DFT results

According to r2SCAN+rVV10, a 2D slab of orthorhombic Sn₂SSe (#26) (3 layers thick) (remark: doubtful) has an electron affinity of 3.7 eV.
At the r2SCAN level, the (110) surface of TlInF3 (C2/m) (4.2 Å film) shows an electron affinity of 3.0 eV.
At the r2SCAN level, rhombohedral RbTlI₂(112̄0) (#160) (film thickness 12.3 Å) shows an electron affinity of 2.0 eV.
At the r2SCAN+D3(BJ)-ATM level, cubic Se(111) (#221) (film thickness 9.7 Å) shows an electron affinity of 6.1 eV. When Se (P3121) is measured, the electron affinity is 4.23 eV (298 K).
At the HSE06 level, the (010) surface of GaAlB2P4 (Cm) (8.7 Å film) shows an electron affinity of 4.5 eV.
At the r2SCAN+SOC level, monoclinic CsC₂N₅(001) (#15) (film thickness 6.0 Å) shows an electron affinity of 1.9 eV.
At the LDA level, orthorhombic BaZnO₂(100) (#33) (film thickness 9.5 Å) shows an electron affinity of 1.5 eV.
According to LDA, the (010) surface of AuGaSe2 (Pna21) (8.5 Å film) has an electron affinity of 4.1 eV.
According to r2SCAN, a 2D slab of LiAlP₂S₆ has an electron affinity of 3.5 eV.
According to mBEEF, tetragonal Rb₂TeCl₆(101) (#87) (film thickness 5.9 Å) has an electron affinity of 3.5 eV.
According to r2SCAN+rVV10, orthorhombic Na₂AuCoO₄(010) (#38) (film thickness 9.0 Å) (remark: not the ground state) has an electron affinity of 4.0 eV.
At the HISS level, orthorhombic BeHg₂Te₃(100) (#36) (film thickness 19.6 Å) shows an electron affinity of 3.7 eV.
According to r2SCAN, a 2D slab of monoclinic GeSiS₃ (#14) (1-layer slab) has an electron affinity of 3.3 eV.
According to HSE06, monoclinic Ga₂Al₂AsSb₃(010) (#8) (film thickness 4.3 Å) has an electron affinity of 3.5 eV.
According to PBEsol+D3(BJ), tetragonal MgB₂S₄(101) (#87) (film thickness 12.3 Å) has an electron affinity of 3.8 eV.
At the r2SCAN level, monoclinic LaAl₃O₆(001) (#15) (film thickness 8.2 Å) shows an electron affinity of 2.4 eV.
According to r2SCAN, the (001) surface of MgSnGe2O6 (C2/c) (10.7 Å film) has an electron affinity of 3.1 eV.
At the PBEsol level, a 2D slab of TiS₃ shows an electron affinity of 5.2 eV.
At the HSE06 level, rhombohedral SrPbSe₂(112̄0) (#166) (film thickness 8.7 Å) shows an electron affinity of 2.3 eV.
According to HISS+SOC, monoclinic K₃LaF₆(010) (#12) (film thickness 6.7 Å) has an electron affinity of 1.3 eV.
At the HISS+SOC level, orthorhombic Ca₂PtO₄(100) (#55) (film thickness 5.7 Å) shows an electron affinity of 3.5 eV.
According to WC, the (100) surface of Ge9C (Imm2) (7.7 Å film) has an electron affinity of 4.5 eV.
At the mBEEF level, monoclinic Tl₅Br₄I(100) (#12) (film thickness 13.5 Å) shows an electron affinity of 2.9 eV.
At the TASK level, the (100) surface of CaBe2N2 (I4/mcm) (11.1 Å film) shows an electron affinity of 1.5 eV.
According to HSE06, monoclinic RbKBi₂O₄(100) (#5) (film thickness 6.5 Å) has an electron affinity of 1.9 eV.
According to r2SCAN+rVV10, the (110) surface of Ca4ZnO5 (I4) (10.4 Å film) has an electron affinity of 1.1 eV.
According to mTASK, a 2D slab of trigonal Ag₂HfCl₆ (#162) (3 layers thick) (remark: doubtful: the cell may not be fully relaxed) has an electron affinity of 3.3 eV.
At the PBEsol level, cubic Ba₂OsH₆(111) (#225) (film thickness 18.4 Å) shows an electron affinity of 0.9 eV.
At the HSE06 level, the (100) surface of GaAl4As2Sb3 (I-4m2) (6.3 Å film) shows an electron affinity of 4.8 eV.
According to HISS, the (110) surface of BaSr2CrF8 (P-1) (3.5 Å film) has an electron affinity of 1.5 eV.
At the LDA level, monoclinic Cu₂InAlS₂Se₂(100) (#5) (film thickness 13.8 Å) shows an electron affinity of 4.0 eV.
According to LDA, orthorhombic CaInClBr₂(110) (#63) (film thickness 12.2 Å) has an electron affinity of 3.3 eV.